Computed values

When N on O's site next to a vacancy of Zn in InGaZnO4 [P2/m] (with its cations ordered, on the O site with 2 Ga + 2 Zn neighbours at a mean 1.99 Å, net spin 1 μB at charge +2 and 2 μB at charge +1, in a metastable form at charge +2) is calculated with DD-r2SCAN + one-dimensional multiphonon theory with HSE06 coupling (remark: the same atoms are lower as another defect; the carrier changes its orbital on the way; from an extrapolated curve; such values missed their lab check badly, and real capture can be far faster), the direct multiphonon hole capture cross-section at 300 K, charge state +1 is 2.7e-18 cm². We ran HSE06 + one-dimensional multiphonon theory on vanadium (V, which isn't a vacancy) on Ga's site in beta-Ga2O3 [C2/m] (on the Ga site with 4 O neighbours at a mean 1.84 Å, net spin 0 μB at charge +2 and 1 μB at charge +1, in a metastable form at charge +1) (remark: other routes probably dominate; such values missed their lab check badly, and real capture can be far faster) and found that its direct multiphonon-emission cross section for conduction-band electron capture at 300 K, q = +2 is 3.2e-16 cm², its direct multiphonon-emission cross section for conduction-band electron capture at 150 K, q = +2 is 2.9e-16 cm², its direct multiphonon-emission cross section for conduction-band electron capture at 450 K, q = +2 is 4.5e-16 cm², its direct multiphonon rate coefficient for electron capture at T = 300 K into the defect with initial charge q = +2 is 7.1e-09 cm³/s and its Eσ for electron capture near 300 K, initial charge state q = +2 is 0.02 eV. When S on O's site next to a vacancy of O in monoclinic HfO2 [P21/c] (on the O site with 3 Hf neighbours at a mean 2.08 Å and the O site with 3 Hf neighbours at a mean 2.08 Å, net spin 0 μB at charge +2 and 1 μB at charge +1, in a metastable form at charge +1) is calculated with DD-r2SCAN + one-dimensional multiphonon theory with HSE06 coupling (remark: it has rearranged away from the named sites; from an extrapolated curve; depends on where the coupling is taken; such values missed their lab check badly, and real capture can be far faster), the direct multiphonon-emission cross section for conduction-band electron capture at 300 K, q = +2 is 2.2e-15 cm². When a Zr dopant on an Y site in cubic Y2O3 [Ia-3, cubic] (on the Y site with 6 O neighbours at a mean 2.28 Å, net spin 1 μB at charge 0 and 0 μB at charge -1, in a metastable form at charge -1) is calculated with r2SCAN + one-dimensional multiphonon theory with HSE06 coupling (remark: such values missed their lab check badly, and real capture can be far faster), the direct multiphonon-emission cross section for conduction-band electron capture at 300 K, q = 0 is 8.9e-18 cm². When C on Ge's site next to S on Ge's site in diamond-cubic Ge [Fd-3m] (net spin 1 μB at charge +1 and 0 μB at charge 0) is calculated with DD-r2SCAN + one-dimensional multiphonon theory with HSE06 coupling (remark: from an extrapolated curve; such values missed their lab check badly, and real capture can be far faster), the direct multiphonon hole capture cross-section at 300 K, charge state 0 is 5.4e-15 cm². We ran r2SCAN + one-dimensional multiphonon theory with HSE06 coupling on a Mo dopant on an Al site in alpha-Al2O3 (net spin 2 μB at charge -1 and 1 μB at charge -2) (remark: such values missed their lab check badly, and real capture can be far faster) and found that its direct multiphonon-emission cross section for conduction-band electron capture at 300 K, q = -1 is 1.9e-22 cm². We ran r2SCAN + one-dimensional multiphonon theory with HSE06 coupling on a defect pair of a P dopant on a N site and the F interstitial in wurtzite GaN (net spin 1 μB at charge 0 and 0 μB at charge -1) (remark: one charge is never the lowest (negative U); such values missed their lab check badly, and real capture can be far faster) and found that its direct multiphonon-emission cross section for conduction-band electron capture at 300 K, q = 0 is 9.3e-18 cm². When Ti on Si's site next to a vacancy of N in β-Si3N4 [P63/m] (on the N site with 3 Si neighbours at a mean 1.73 Å, net spin 0 μB at charge +3 and 1 μB at charge +2, in a metastable form at charge +3) is calculated with HISS + one-dimensional multiphonon theory with HSE06 coupling (remark: one charge is never the lowest (negative U); the repulsion is overstated; depends on where the coupling is taken; such values missed their lab check badly, and real capture can be far faster), the direct multiphonon hole capture cross-section at 300 K, charge state +2 is 4e-24 cm².